DFT results

InAlBSb3 [Imm2], neutral Al vacancy (V_Al), 30-atom simulation cell by HSE → average DOS within approximately ±0.4 eV of the Fermi level 0.206 states/eV per atom
In8Te3Se4S [P3m1], P dopant on a Se site (P_Se) (site 3 of 4), substituted fraction x = 1/12 by SevenNet-l3i5+D3(BJ) (machine-learned potential) → ΔE_sub 1.30 eV
HfTaNb2S8, Se dopant on a S site (Se_S) (next to 2 Nb and 1 Ta) in a sheet, substituted fraction x = 1/24 by rMS-RPBEl (remark: doubtful: it includes the strain energy of another functional's geometry) → ΔE_sub 0.26 eV
Nb2VMo [F-43m], (110) surface, 8.9 Å thick by HSEsol → computed Eg 0.00 eV
NbPtSi [Pnma], (001) surface, 11.0 Å thick by r²SCAN+rVV10 → average DOS within approximately ±0.2 eV of the Fermi level 0.615 states/eV per atom
B2 cobalt aluminide [Pm-3m], Sc dopant on an Al site (Sc_Al), substituted fraction x = 1/16 by SOGGA11 → average DOS within approximately ±0.4 eV of the Fermi level 0.559 states/eV per atom
RuZnSn4 [I4/mcm], neutral Ru antisite on the Zn site (Ru_Zn), relative to the pure elements, supercell of 24 atoms by r²SCAN+D3(BJ) → defect formation energy 0.33 eV
Sc2AgAuAl2 [P3] by PET-OMAD-S (machine-learned potential) → modulus of rigidity (Hill average) 39.52 GPa, modulus of elasticity (Hill average) 104.5 GPa, maximum zone-centre vibrational frequency of the computational cell 291.9 cm-1, Voigt-Reuss-Hill Poisson ratio ν_VRH 0.322, polycrystalline P-wave velocity 4.686 km/s, vt (polycrystal) 2.403 km/s